DFT results

With r2SCAN+rVV10, we obtain for Sc₇P₃ (scandium phosphide) in P6₃mc (remark: the magnetic order is undecided) a magnetic moment per atom of 0.11 μ_B/atom.
With DFT-r2SCAN, we obtain for Y₆AlSi₂ (yttrium aluminum silicide) in P6̄2m a magnetic moment per atom of 0.55 μ_B/atom.
Calculations on NiOsO₄ (nickel osmium oxide) in Cmmm with DFT-r2SCAN yield a magnetic moment per atom of 0.16 μ_B/atom.
Calculations on HgAg₂SiTe₄ in I4̄2m with HSEsol yield a magnetic moment per atom of 0.00 μ_B/atom.
Calculations on the Zr-Au compound Zr₅Au₃ in P4/mmm with DFT-r2SCAN (remark: the magnetic order is undecided) yield a magnetic moment per atom of 0.15 μ_B/atom.
Calculations on Na₂GeSe₃ in P2₁/c with DFT-HSE06 yield a magnetic moment per atom of 0.00 μ_B/atom.
Calculations on Y₃SiSe₂ in Immm with DFT-r2SCAN yield a magnetic moment per atom of 0.00 μ_B/atom.
With OFR2, we obtain for the Ti-Ta-Mo compound Ti₂TaMo₂ in R3̄m a magnetic moment per atom of 0.00 μ_B/atom.